Computed values

We ran PET-OMat-S (machine-learned potential) on hexagonal InAlSe₃ (space group P6₃/mmc, hexagonal) and found that its G_VRH is 20.49 GPa, its Young's modulus E in the Hill approximation is 55.16 GPa, its elastic stiffness c11 is 82.07 GPa, its elastic stiffness c12 is 61.41 GPa, its elastic stiffness c13 is 35.30 GPa and its elastic stiffness c33 is 109.3 GPa. When orthorhombic InGaPSb (space group Pmm2, orthorhombic) (at the lattice parameters of InGaPAs) is calculated with PET-OMat-S (machine-learned potential), the G_VRH is 24.74 GPa and the Young's modulus E in the Hill approximation is 67.51 GPa. We ran MACE-MPA-0 (machine-learned potential) on CuPt-ordered AlGaAs2 (space group R3m) and found that its G_VRH is 34.31 GPa, its Young's modulus E in the Hill approximation is 89.23 GPa, its Hill-averaged Poisson ratio is 0.300, its estimated Vickers hardness (empirical correlation) is 5.181 GPa, its longitudinal sound velocity vl (polycrystalline) is 5.257 km/s and its polycrystalline transverse sound velocity is 2.808 km/s. We ran SevenNet-0 (machine-learned potential) on tetragonal BaPbGe₂O₆ (space group P4/mmm, tetragonal) and found that its G_VRH is 86.88 GPa, its Young's modulus E in the Hill approximation is 217.8 GPa, its Hill-averaged Poisson ratio is 0.254, its longitudinal sound velocity vl (polycrystalline) is 5.759 km/s, its polycrystalline transverse sound velocity is 3.308 km/s and its θD from the mean sound velocity is 474.5 K. We ran GGA-PBEsol on rhombohedral Al₂NP (space group R3m, rhombohedral) and found that its G_VRH is 45.26 GPa, its Young's modulus E in the Hill approximation is 119.6 GPa, its elastic stiffness c11 is 164.1 GPa, its elastic stiffness c12 is 71.84 GPa, its elastic stiffness c13 is 73.58 GPa and its elastic stiffness c33 is 253.4 GPa. When cubic ZnSe (space group F4̄3m, cubic) (at the lattice parameters of ZnS) is calculated with GGA-PBEsol, the G_VRH is 24.68 GPa, the Young's modulus E in the Hill approximation is 69.43 GPa, the elastic stiffness c11 is 142.2 GPa, the elastic stiffness c12 is 114.7 GPa and the elastic stiffness c44 is 36.51 GPa. In the lab, unstrained ZnSe (cubic, F-43m) shows a Young's modulus of 67.2 GPa. We ran r²SCAN on rhombohedral Mg₂GeSiO₆ (space group R3, rhombohedral) and found that its G_VRH is 119.7 GPa, its Young's modulus E in the Hill approximation is 299.2 GPa, its elastic stiffness c11 is 421.6 GPa, its elastic stiffness c12 is 150.3 GPa and its elastic stiffness c13 is 83.18 GPa. We ran PET-OMAD-S (machine-learned potential) on tetragonal Ta₃WSi₄C₈ (space group I4̄m2, tetragonal) and found that its G_VRH is 70.50 GPa, its Young's modulus E in the Hill approximation is 190.2 GPa, its elastic stiffness c11 is 337.7 GPa, its elastic stiffness c12 is 114.3 GPa, its elastic stiffness c13 is 165.8 GPa and its elastic stiffness c33 is 325.3 GPa. We ran PET-OMat-S (machine-learned potential) on hexagonal Hf₃Co₃Ge₂Si (space group P6̄2m, hexagonal) and found that its G_VRH is 81.38 GPa, its Young's modulus E in the Hill approximation is 210.4 GPa, its elastic stiffness c11 is 245.3 GPa, its elastic stiffness c12 is 113.1 GPa, its elastic stiffness c13 is 133.7 GPa and its elastic stiffness c33 is 278.5 GPa. When tetragonal TiTaMoCo₉ (space group P4mm, tetragonal) is calculated with EAM (force field), the G_VRH is 56.29 GPa, the Young's modulus E in the Hill approximation is 152.4 GPa, the elastic stiffness c11 is 204.3 GPa, the elastic stiffness c12 is 158.7 GPa, the elastic stiffness c13 is 158.7 GPa and the elastic stiffness c33 is 203.1 GPa. We ran r²SCAN on tetragonal Cd₅S₃Se₂ (space group I4̄m2, tetragonal) and found that its G_VRH is 16.25 GPa, its Young's modulus E in the Hill approximation is 44.51 GPa, its elastic stiffness c11 is 84.54 GPa, its elastic stiffness c12 is 35.57 GPa and its elastic stiffness c13 is 50.77 GPa. When cubic NiSi (space group P2₁3, cubic) (at the lattice parameters of RuSi) is calculated with MACE-MPA-0 (machine-learned potential), the G_VRH is 19.46 GPa, the Young's modulus E in the Hill approximation is 52.86 GPa, the elastic stiffness c11 is 74.62 GPa, the elastic stiffness c12 is 56.01 GPa, the elastic stiffness c44 is 31.72 GPa and the Hill-averaged Poisson ratio is 0.358. In experiments on NiSi (Pnma), the Young's modulus is 132 GPa (average in polycrystalline thin film). When orthorhombic YBi₂ (space group Cmce, orthorhombic) is calculated with SevenNet-0 (machine-learned potential), the G_VRH is 12.90 GPa, the Young's modulus E in the Hill approximation is 35.84 GPa, the highest Γ-point phonon frequency of the simulation cell is 97.15 cm^-1, the Hill-averaged Poisson ratio is 0.390, the longitudinal sound velocity vl (polycrystalline) is 2.794 km/s and the polycrystalline transverse sound velocity is 1.188 km/s. When cubic CdZnGa₄O₈ (space group F4̄3m, cubic) is calculated with GFN1-xTB (tight binding), the G_VRH is 30.26 GPa, the Young's modulus E in the Hill approximation is 81.33 GPa, the elastic stiffness c11 is 111.4 GPa, the elastic stiffness c12 is 74.41 GPa, the elastic stiffness c44 is 42.07 GPa and the Hill-averaged Poisson ratio is 0.344. When tetragonal Ge (space group I4/mmm, tetragonal) is calculated with GFN1-xTB (tight binding), the G_VRH is 26.72 GPa, the Young's modulus E in the Hill approximation is 70.54 GPa, the elastic stiffness c11 is 94.48 GPa, the elastic stiffness c12 is 49.35 GPa, the elastic stiffness c13 is 46.92 GPa and the elastic stiffness c33 is 113.4 GPa. As measured, Ge (Fd-3m) has a shear modulus of 54.5 GPa (isotropic aggregate from single-crystal elastic constants) and a Young's modulus of 130.3 GPa (298 K, quasi-isotropic). When L12 NbRu₃ is calculated with CHGNet 0.3.0 (machine-learned potential), the G_VRH is 17.32 GPa, the Young's modulus E in the Hill approximation is 50.72 GPa, the elastic stiffness c11 is 240.6 GPa, the elastic stiffness c12 is 236.4 GPa, the elastic stiffness c44 is 48.29 GPa and the Hill-averaged Poisson ratio is 0.465.